Computed values

Compound, Symmetry, Theory, Remark, Magnetization M [Bohr magnetons per atom]
tetragonal In2CuCa, I4/mcm, r2SCAN+rVV10, -, 0.00
trigonal mercury(II) iodate, P-3, r2SCAN+rVV10, -, 0.00
monoclinic AuSbI3Br, P21, DFT-r2SCAN, -, 0.00
hexagonal GaIrTh, P-62m, DFT-r2SCAN, -, 0.00
cubic ReDyCaH6, F-43m, DFT-r2SCAN, 4f moments left out, 0.00
cubic RhLuNaH6, F-43m, DFT-r2SCAN, -, 0.00
AlAsO4, I41md, DFT-r2SCAN, -, 0.00
LiAu2Al, Fm-3m, DFT-r2SCAN, -, 0.00